Simulation summary

Q: What does r²SCAN+rVV10 give for CuPd(110) on PbWO4(101) (scheelite structure) (remark: this method failed a lab check: a work of adhesion's change between two substrates)?
A: The work of interfacial separation per unit area is 0.80 J m-2, the W$_{ad}$ (capped at 2γ_metal) is 0.80 J m-2 and the equilibrium contact angle is 126 deg.

Q: What does r²SCAN+rVV10 give for a film of BaGeO$_3$(001) [P2$_1$2$_1$2$_1$] on SrMg$_2$Sb$_2$(10$\bar{1}$1) [P$\bar{3}$m1]?
A: The interface separation energy is 0.70 J m-2, the shortest distance across the interface is 2.01 Å and the dipole-induced potential shift at the interface is -1.76 eV.